First-principles data

DFT-LDA predicts that ordered Hg₀.₂₅Zn₀.₇₅Se (space group P4̄3m, no. 215) has a hydrogenic donor binding energy of 4.2 meV, a donor Bohr radius of 130.6 angstrom and a total (electronic + ionic) dielectric constant ε0 for screening of a point charge of 13.0.

DFT (r2SCAN) predicts that the (11-24) surface of B82-Zr2Al (space group P63/mmc) has an E_surf of 1.90 J/m^2.